Calculated properties

compound  symmetry  functional  avg. distance from La to its 9 NNs [angstrom]
LaY3Ag4Te8  P1  HSE06  3.374